DFT results

EAM (force field) gives WAl5 (space group R32, no. 155) (+2% equibiaxial strain in (10-10), other strain components zero) an energy relative to the unstrained cell of 6.616 meV/atom and a mean in-plane stress, positive in tension of 2.843 GPa.